Calculated properties

Q: What does r²SCAN+rVV10 give for Hf-substituted wurtzite AlN (cation-site fraction 12.5%) with compensating cation vacancies (cation-site fraction 4.17%) (relaxed lattice parameters and positions (zero stress), one Al$_{40}$Hf$_{6}$N$_{48}$ SQS, no configurational averaging)?
A: The static permittivity perpendicular to c (at fixed strain) is 8.51 and the static permittivity along c (at fixed strain) is 12.90.

Task: estimate the rev-vdW-DF2 result for the reaction Al(CH3)ClF* → Al(CH3)Cl* + F* on Al-terminated γ-TiAl(110) (remark: this method missed its lab check).
Answer: activation barrier from the adsorbed reactant 0.57 eV and energy of the transition state relative to the gas-phase reactant -1.23 eV

Q: What does transition-state theory on r²SCAN+rVV10 give for the reaction SiHCl3(g) → SiHCl2* + Cl* (dissociative adsorption) at the two atoms of one dimer (bare Si and bare Si) on otherwise Br-saturated Si(001)(2×1) (2.36 nm² supercell) (remark: this method missed its lab check on barriers)?
A: The log10 of the rate of crossing the barrier in s⁻¹ (from the gas at 1 Torr, per free site, 400 °C) is 2.2, the log10 of the rate of crossing the barrier in s⁻¹ (from the gas at 1 Torr, per free site, 600 °C) is 1.9, the log10 of the rate of crossing the barrier in s⁻¹ (from the gas at 1 Torr, per free site, 800 °C) is 1.8, the log10 of the rate of crossing the barrier in s⁻¹ (from the gas at 1 Torr, per free site, 1000 °C) is 1.8, the log10 of the rate constant of crossing the barrier in s⁻¹ (from the adsorbed state, 400 °C) is 9.7 and the log10 of the rate constant of crossing the barrier in s⁻¹ (from the adsorbed state, 600 °C) is 10.2.

Q: What does ωB97M-V/SMD//B3LYP-D4 give for the intermediate in the aqueous cleavage of the Si-C bond of Si(OH)3-CH3 (a cluster model of a low-k organosilicate) by NH2O⁻ (3 further explicit waters, etchant at 1 mol/L, associative path; at this point: adduct)?
A: The Si-C Wiberg bond order (bond to the leaving group) is 0.74, the intrinsic atomic orbital charge on the central Si is 1.76 e and the intrinsic atomic orbital charge on the leaving C is -0.93 e.

Task: estimate the r²SCAN+rVV10//rev-vdW-DF2 result for decomposition of adsorbed CCHCHC(C)CHC to adsorbed CCHCHCCHC and adsorbed atomic carbon on the Ru(0001) surface (remark: the same calculation in rev-vdW-DF2 missed its lab check).
Answer: activation barrier from the adsorbed reactant 1.05 eV

Q: What does vdW-DF2 give for adsorption of Mo(C$_{6}$H$_{6}$)$_{2}$ on Ta-terminated θ-TaN(0001) (bare) (intact molecule, surface coverage 1.12 nm^-2) (remark: partly dissociated, with a bond stretched by over 18%; the surface is metastable, as it has a lower form)?
A: The shortest bond from adsorbate Mo to surface Ta is 2.96 Å.

Q: What does r²SCAN+rVV10 on rev-vdW-DF2 geometries give for an ordered monolayer of the phosphonic acid C10H6F17O3P (R-PO(OH)2 → RPO3* + H2, R = 1H,1H,2H,2H-perfluorodecyl) on clean copper (100) surface (2.63 × 10¹⁴ molecules/cm², 1 per cell) (remark: not checked against measurements)?
A: The reaction energy per molecule (from the uncoated surface and the gas, negative if favourable) is -2.50 eV and the work function of the uncoated surface is 4.66 eV.

Task: estimate the rev-vdW-DF2 result for the band of the antisymmetric deformation of CH3 bonded to N (mixed with the antisymmetric deformation of CH3 bonded to C; 5 modes per cell) at the reacting site before the step O-H* + O-Hf(NEtMe)3* → (O)2Hf(NEtMe)2* + HNEtMe (earlier: Hf(NEtMe)4 binds at O-H and loses NEtMe as HNEtMe) on SiO$_{2}$ (amorphous, surface OH: 4.1 nm⁻²) (1.5 nm² surface cell) (remark: such values missed their lab check in r2SCAN+rVV10; one small patch, and a learned potential made the glass).
Answer: harmonic wavenumber (intensity-weighted mean) 1451 cm-1